Rb3Pd2Br7 (space group #139) was studied in r²SCAN+rVV10, where its volume equals 30.5 Å³/atom.